* beta-Ga2Se3 (Cc), (13-3) surface: DFT (r2SCAN) surface energy 0.46 J/m^2
* LuAlO3 (Pnma), (100) surface: DFT (r2SCAN) surface energy 1.75 J/m^2
* GeO4Ti (Cmmm, no. 65), (110) facet: r2SCAN+rVV10 surface energy 1.30 J/m^2
* ClCuO2Ra2 (R-3m, no. 166), (10-17) facet: r2SCAN+U+rVV10 surface energy 0.53 J/m^2
* Ni3In (P63/mmc), (0001) surface: DFT (r2SCAN) surface energy 1.64 J/m^2
* CaLiP (Pnma, no. 62), (102) facet: DFT (r2SCAN) surface energy 0.91 J/m^2
* MoFe2 Laves phase (P63/mmc), (20-23) surface: DFT (r2SCAN) surface energy 2.78 J/m^2
* HfScSn (P6_3/mmc, no. 194), (10-10) facet: DFT (PBEsol) surface energy 1.44 J/m^2
* O11SrTa4 (P6_322, no. 182), (21-30) facet: DFT (r2SCAN) surface energy 1.24 J/m^2
* β-MoB (Cmcm), (130) surface: DFT (r2SCAN) surface energy 2.77 J/m^2
* Ca2Cd5 (Ibam), (010) surface: DFT (r2SCAN) surface energy 0.63 J/m^2
* Cu4MnTe4 (C2/m, no. 12), (001) facet: DFT (r2SCAN) surface energy 0.07 J/m^2
* BiIn2Te (R-3m, no. 166), (10-14) facet: r2SCAN+rVV10 surface energy 0.39 J/m^2
* Cd5S4Se (I-4, no. 82), (310) facet: r2SCAN+rVV10 surface energy 0.70 J/m^2
* kotulskite (PdTe) (P6_3/mmc, no. 194), (10-11) facet: r2SCAN+rVV10 surface energy 0.63 J/m^2
* Ta2Mo2C3 (C2/m), (201) surface: DFT (r2SCAN) surface energy 2.12 J/m^2
* MgNSc3 (Pm-3m, no. 221), (110) facet: DFT (r2SCAN) surface energy 1.83 J/m^2
* Nb4N5 (I4/m), (130) surface: DFT (r2SCAN) surface energy 1.40 J/m^2
* Nb6Si5 (Ibam, no. 72), (101) facet: DFT (r2SCAN) surface energy 2.11 J/m^2
* Sc5Se5Si (Cm, no. 8), (131) facet: DFT (r2SCAN) surface energy 0.62 J/m^2
* AsPtSr (P6_3/mmc, no. 194), (11-24) facet: r2SCAN+rVV10 surface energy 1.02 J/m^2
* Sr2FeSbO6 (P21/c), (001) surface: r2SCAN+U surface energy 1.30 J/m^2
* InS3Sb (P2_1/m, no. 11), (100) facet: r2SCAN+rVV10 surface energy 0.35 J/m^2
* InZr (P4/mmm, no. 123), (100) facet: DFT (r2SCAN) surface energy 1.53 J/m^2